Simulation summary

Task: estimate the r2SCAN+rVV10//rev-vdW-DF2 result for the reaction AlH(acac)* → Al(acac)* + H* on Rh(111) (acac: acetylacetonate) (remark: this method puts whole depositions too far uphill; the slab's lower magnetic state isn't used).
Answer: reaction energy with each species adsorbed separately 0.06 eV

Task: estimate the r2SCAN+rVV10 result for the reaction Hf(NMe2)4 → Hf(NMe2)3* + NMe2* (Hf(NMe2)4 = tetrakis(dimethylamido)hafnium) at a full inhibitor layer of hexamethyldisilazane (bound by SiMe3(NHSiMe3) → Si2C6H18N* + ½ H2; 1.9 per nm²) on bare Ru(0001) (1.57 nm² cell) (remark: not checked against measurements; the inhibitors move aside, over an unknown barrier).
Answer: reaction energy from the separated reactants to the adsorbed products 0.03 eV

Q: What does rev-vdW-DF2 give for cyclo[C(CH)CHCHCHCH]* isomerization to CHCHCHCHCCH* over Si-terminated PtSi(011) (indexed with b < a < c) (remark: not checked against measurements)?
A: The reaction energy with each species adsorbed separately is 0.41 eV.

Task: estimate the rev-vdW-DF2 result for the elementary step BHBr* + * → BBr* + H* on Mo(110) (remark: not checked against measurements).
Answer: reaction energy with each species adsorbed separately -0.06 eV

Task: estimate the rev-vdW-DF2//r2SCAN+rVV10 result for the reaction SiH2Cl* → SiH2* + Cl* (decomposition of an adsorbed fragment; the group's Cl moves to a surface Si atom that is three or more bonds from its site, and its Si atom bonds to a surface Si atom that is two bonds from its site) at the two atoms of one dimer (Si-SiH2Cl and Si-Cl) on otherwise clean Si(001)-2×1, strained by −3.0% in its plane (2.22 nm² cell) (remark: not checked against measurements; a state with two lone dangling bonds may have a lower, spin-polarized form).
Answer: reaction energy (ΔE$_{rxn}$) -0.27 eV

Q: What does HSE06-D3(BJ)//r2SCAN+rVV10 give for the reaction O-H* + PCl3 → O-PCl2* + HCl on amorphous Al$_{2}$O$_{3}$ with 7.2 OH per 100 Å² of surface (1.11 nm² cell) (remark: not checked against measurements; one patch of a glass that a learned potential made; other bonds change too; the slab has a lower form)?
A: The reaction energy from the separated reactants to the adsorbed products is -1.78 eV, the E(separated products) − E(separated reactants) is -1.27 eV and the E$_{des}$ of the gaseous product is 0.51 eV.

Q: What does rev-vdW-DF2 give for the reaction cyclo[CH$_{2}$CH$_{2}$CH$_{2}$CHCH]* → cyclo[CH$_{2}$CH$_{2}$CHCHCH]* + H* on Si-terminated NiSi$_{2}$(111) (remark: not checked against measurements)?
A: The reaction energy with each species adsorbed separately is 0.21 eV.

Q: What does RPBE//rev-vdW-DF2 give for the elementary step AlBrCl2* + * → AlCl2* + Br* on Al3Ta(110) with Al termination (remark: this method puts whole depositions too far uphill)?
A: The reaction energy with each species adsorbed separately is 0.30 eV.